Computed values

TlNiGaF6 (11-20) in P312, 5.2 Å film; PBEsol; max. atomic spin moment m_s: 1.615 Bohr magnetons